Computed values

1. Ta3Rh2Si3 [Cmcm]: DFT (PBE) total magnetic moment per atom 0.00 μB per atom